First-principles data

orthorhombic InSiP (Imm2) / r²SCAN+rVV10 / κ_lat along the a axis at 300 K from the phonon Boltzmann equation in r2SCAN: 37.03 W/m·K / b-axis lattice thermal conductivity at 300 K from the Boltzmann transport equation with r2SCAN: 28.19 W/m·K / r2SCAN BTE lattice thermal conductivity along c at 300 K: 29.59 W/m·K / MFP below which phonons contribute 50% of κ_lat at 300 K (r²SCAN, BTE): 449.1 nm / Tr(κL)/3 of the isotopically pure material at 300 K (BTE, r2SCAN functional): 31.84 W/m·K / four-phonon (4ph) share of scattering among the phonons responsible for heat transport at 300 K from the Peierls–Boltzmann equation in r2SCAN: 11.9 %
triclinic KSb2Se4 (P-1) / r²SCAN+rVV10 / κ_lat along the a axis at 300 K from the phonon Boltzmann equation in r2SCAN: 0.53 W/m·K / b-axis lattice thermal conductivity at 300 K from the Boltzmann transport equation with r2SCAN: 0.83 W/m·K / r2SCAN BTE lattice thermal conductivity along c at 300 K: 0.55 W/m·K / MFP below which phonons contribute 50% of κ_lat at 300 K (r²SCAN, BTE): 9.7 nm / Tr(κL)/3 of the isotopically pure material at 300 K (BTE, r2SCAN functional): 0.63 W/m·K / four-phonon (4ph) share of scattering among the phonons responsible for heat transport at 300 K from the Peierls–Boltzmann equation in r2SCAN: 11.1 %
orthorhombic BaY2Te4 (Pnma) / r2SCAN / κ_lat along the a axis at 300 K from the phonon Boltzmann equation in r2SCAN: 1.06 W/m·K / b-axis lattice thermal conductivity at 300 K from the Boltzmann transport equation with r2SCAN: 2.53 W/m·K / r2SCAN BTE lattice thermal conductivity along c at 300 K: 1.27 W/m·K / MFP below which phonons contribute 50% of κ_lat at 300 K (r²SCAN, BTE): 21.1 nm / Tr(κL)/3 of the isotopically pure material at 300 K (BTE, r2SCAN functional): 1.64 W/m·K / four-phonon (4ph) share of scattering among the phonons responsible for heat transport at 300 K from the Peierls–Boltzmann equation in r2SCAN: 9.7 %
orthorhombic Ca2ZnP2 (Cmc21) / r²SCAN+rVV10 / κ_lat along the a axis at 300 K from the phonon Boltzmann equation in r2SCAN: 4.50 W/m·K / b-axis lattice thermal conductivity at 300 K from the Boltzmann transport equation with r2SCAN: 2.12 W/m·K / r2SCAN BTE lattice thermal conductivity along c at 300 K: 3.11 W/m·K / MFP below which phonons contribute 50% of κ_lat at 300 K (r²SCAN, BTE): 34.8 nm / Tr(κL)/3 of the isotopically pure material at 300 K (BTE, r2SCAN functional): 3.28 W/m·K / four-phonon (4ph) share of scattering among the phonons responsible for heat transport at 300 K from the Peierls–Boltzmann equation in r2SCAN: 5.4 %
AgInTeS (I212121) / r2SCAN / κ_lat along the a axis at 300 K from the phonon Boltzmann equation in r2SCAN: 0.53 W/m·K / b-axis lattice thermal conductivity at 300 K from the Boltzmann transport equation with r2SCAN: 0.73 W/m·K / r2SCAN BTE lattice thermal conductivity along c at 300 K: 0.63 W/m·K / MFP below which phonons contribute 50% of κ_lat at 300 K (r²SCAN, BTE): 13.7 nm / Tr(κL)/3 of the isotopically pure material at 300 K (BTE, r2SCAN functional): 0.63 W/m·K / four-phonon (4ph) share of scattering among the phonons responsible for heat transport at 300 K from the Peierls–Boltzmann equation in r2SCAN: 31.4 %
PbTi2O6 (C2/m) / r2SCAN / κ_lat along the a axis at 300 K from the phonon Boltzmann equation in r2SCAN: 4.91 W/m·K / b-axis lattice thermal conductivity at 300 K from the Boltzmann transport equation with r2SCAN: 7.17 W/m·K / r2SCAN BTE lattice thermal conductivity along c at 300 K: 5.17 W/m·K / MFP below which phonons contribute 50% of κ_lat at 300 K (r²SCAN, BTE): 21.9 nm / Tr(κL)/3 of the isotopically pure material at 300 K (BTE, r2SCAN functional): 5.72 W/m·K / four-phonon (4ph) share of scattering among the phonons responsible for heat transport at 300 K from the Peierls–Boltzmann equation in r2SCAN: 6.1 %
monoclinic MgBe2Te3 (Cc) / r2SCAN / κ_lat along the a axis at 300 K from the phonon Boltzmann equation in r2SCAN: 15.81 W/m·K / b-axis lattice thermal conductivity at 300 K from the Boltzmann transport equation with r2SCAN: 14.65 W/m·K / r2SCAN BTE lattice thermal conductivity along c at 300 K: 15.47 W/m·K / MFP below which phonons contribute 50% of κ_lat at 300 K (r²SCAN, BTE): 132.4 nm / Tr(κL)/3 of the isotopically pure material at 300 K (BTE, r2SCAN functional): 17.28 W/m·K / four-phonon (4ph) share of scattering among the phonons responsible for heat transport at 300 K from the Peierls–Boltzmann equation in r2SCAN: 9.0 %
monoclinic AgMg2InS4 (Cm) / r2SCAN / κ_lat along the a axis at 300 K from the phonon Boltzmann equation in r2SCAN: 1.27 W/m·K / b-axis lattice thermal conductivity at 300 K from the Boltzmann transport equation with r2SCAN: 2.55 W/m·K / r2SCAN BTE lattice thermal conductivity along c at 300 K: 1.72 W/m·K / MFP below which phonons contribute 50% of κ_lat at 300 K (r²SCAN, BTE): 6.7 nm / Tr(κL)/3 of the isotopically pure material at 300 K (BTE, r2SCAN functional): 1.83 W/m·K / four-phonon (4ph) share of scattering among the phonons responsible for heat transport at 300 K from the Peierls–Boltzmann equation in r2SCAN: 27.6 %
BaInAlTe4 (P4/nbm) / r2SCAN / κ_lat along the a axis at 300 K from the phonon Boltzmann equation in r2SCAN: 1.28 W/m·K / b-axis lattice thermal conductivity at 300 K from the Boltzmann transport equation with r2SCAN: 1.28 W/m·K / r2SCAN BTE lattice thermal conductivity along c at 300 K: 2.17 W/m·K / MFP below which phonons contribute 50% of κ_lat at 300 K (r²SCAN, BTE): 27.4 nm / Tr(κL)/3 of the isotopically pure material at 300 K (BTE, r2SCAN functional): 1.59 W/m·K / four-phonon (4ph) share of scattering among the phonons responsible for heat transport at 300 K from the Peierls–Boltzmann equation in r2SCAN: 8.8 %
rhombohedral LaPaS4 (R-3m) / r2SCAN / κ_lat along the a axis at 300 K from the phonon Boltzmann equation in r2SCAN: 6.19 W/m·K / b-axis lattice thermal conductivity at 300 K from the Boltzmann transport equation with r2SCAN: 6.19 W/m·K / r2SCAN BTE lattice thermal conductivity along c at 300 K: 5.22 W/m·K / MFP below which phonons contribute 50% of κ_lat at 300 K (r²SCAN, BTE): 112.7 nm / Tr(κL)/3 of the isotopically pure material at 300 K (BTE, r2SCAN functional): 5.88 W/m·K / four-phonon (4ph) share of scattering among the phonons responsible for heat transport at 300 K from the Peierls–Boltzmann equation in r2SCAN: 5.1 %
trigonal Sr2Ga2S5 (P-3m1) / r²SCAN+rVV10 / κ_lat along the a axis at 300 K from the phonon Boltzmann equation in r2SCAN: 6.76 W/m·K / b-axis lattice thermal conductivity at 300 K from the Boltzmann transport equation with r2SCAN: 6.76 W/m·K / r2SCAN BTE lattice thermal conductivity along c at 300 K: 1.37 W/m·K / MFP below which phonons contribute 50% of κ_lat at 300 K (r²SCAN, BTE): 26.9 nm / Tr(κL)/3 of the isotopically pure material at 300 K (BTE, r2SCAN functional): 5.01 W/m·K / four-phonon (4ph) share of scattering among the phonons responsible for heat transport at 300 K from the Peierls–Boltzmann equation in r2SCAN: 8.5 %
hexagonal cadmium sulfide / r2SCAN / κ_lat along the a axis at 300 K from the phonon Boltzmann equation in r2SCAN: 12.95 W/m·K / b-axis lattice thermal conductivity at 300 K from the Boltzmann transport equation with r2SCAN: 12.95 W/m·K / r2SCAN BTE lattice thermal conductivity along c at 300 K: 14.09 W/m·K / MFP below which phonons contribute 50% of κ_lat at 300 K (r²SCAN, BTE): 130.1 nm / Tr(κL)/3 of the isotopically pure material at 300 K (BTE, r2SCAN functional): 13.93 W/m·K / four-phonon (4ph) share of scattering among the phonons responsible for heat transport at 300 K from the Peierls–Boltzmann equation in r2SCAN: 34.3 %; vs experimental value: thermal conductivity 14 W/(m K) (greenockite, in the basal plane), thermal conductivity 16 W/(m K) (greenockite, along c)
triclinic ordered Hf0.75Ti0.25O2 (P-1) / r2SCAN / κ_lat along the a axis at 300 K from the phonon Boltzmann equation in r2SCAN: 4.38 W/m·K / b-axis lattice thermal conductivity at 300 K from the Boltzmann transport equation with r2SCAN: 4.44 W/m·K / r2SCAN BTE lattice thermal conductivity along c at 300 K: 4.81 W/m·K / MFP below which phonons contribute 50% of κ_lat at 300 K (r²SCAN, BTE): 21.6 nm / Tr(κL)/3 of the isotopically pure material at 300 K (BTE, r2SCAN functional): 4.55 W/m·K / four-phonon (4ph) share of scattering among the phonons responsible for heat transport at 300 K from the Peierls–Boltzmann equation in r2SCAN: 9.0 %
LuAgTe2 (P3m1) / r2SCAN / κ_lat along the a axis at 300 K from the phonon Boltzmann equation in r2SCAN: 0.92 W/m·K / b-axis lattice thermal conductivity at 300 K from the Boltzmann transport equation with r2SCAN: 0.92 W/m·K / r2SCAN BTE lattice thermal conductivity along c at 300 K: 0.64 W/m·K / MFP below which phonons contribute 50% of κ_lat at 300 K (r²SCAN, BTE): 35.3 nm / Tr(κL)/3 of the isotopically pure material at 300 K (BTE, r2SCAN functional): 0.83 W/m·K / four-phonon (4ph) share of scattering among the phonons responsible for heat transport at 300 K from the Peierls–Boltzmann equation in r2SCAN: 25.9 %
monoclinic aluminum selenide (Al2Se3) (Cc) / r2SCAN / κ_lat along the a axis at 300 K from the phonon Boltzmann equation in r2SCAN: 5.03 W/m·K / b-axis lattice thermal conductivity at 300 K from the Boltzmann transport equation with r2SCAN: 4.23 W/m·K / r2SCAN BTE lattice thermal conductivity along c at 300 K: 7.03 W/m·K / MFP below which phonons contribute 50% of κ_lat at 300 K (r²SCAN, BTE): 87.7 nm / Tr(κL)/3 of the isotopically pure material at 300 K (BTE, r2SCAN functional): 5.40 W/m·K / four-phonon (4ph) share of scattering among the phonons responsible for heat transport at 300 K from the Peierls–Boltzmann equation in r2SCAN: 11.4 %
Sr6HfSe8 (Fm-3m) / r2SCAN / κ_lat along the a axis at 300 K from the phonon Boltzmann equation in r2SCAN: 3.34 W/m·K / b-axis lattice thermal conductivity at 300 K from the Boltzmann transport equation with r2SCAN: 3.34 W/m·K / r2SCAN BTE lattice thermal conductivity along c at 300 K: 3.34 W/m·K / MFP below which phonons contribute 50% of κ_lat at 300 K (r²SCAN, BTE): 22.9 nm / Tr(κL)/3 of the isotopically pure material at 300 K (BTE, r2SCAN functional): 3.40 W/m·K / four-phonon (4ph) share of scattering among the phonons responsible for heat transport at 300 K from the Peierls–Boltzmann equation in r2SCAN: 8.3 %